| Crystal | Symmetry | Functional | Enthalpy of formation [eV/atom] |
|---|---|---|---|
| Zr3TiN4 | P-6m2 | DFT (PBEsol) | -1.87 |
| monoclinic TaOBr2 | C2/m, #12 | vdW-DF-cx | -1.62 |
| tetragonal Ag3AuGa4Te8 | P-4, #81 | r2SCAN+rVV10 | -0.28 |
| TmAsS | Pnma | r2SCAN+rVV10 | -1.82 |
| cubic Na3BaTa4O12 | Im-3, #204 | DFT (r2SCAN) | -2.96 |
| orthorhombic PdAl4 | Ccce, #68 | DFT (r2SCAN) | -0.19 |
| trigonal Li3Ag2F4 | P-3m1, #164 | DFT (r2SCAN) | -2.39 |
| LuSc3O6 | Ia-3 | PBE0 | -3.72 |